First-principles data

With PBEsol, we obtain for FeCoB2 (Amm2) (+3% biaxial strain in the (100) plane) (remark: doubtful) an E_strain of 15.81 meV/atom.
With PET-OMat-S (machine-learned potential), we obtain for MnPt2Co3 (C2/m) (ε_[010] = -0.75%, uniaxial) an E_strain of 0.473 meV/atom and a uniaxial tensile stress (negative in compression) of -1.756 GPa.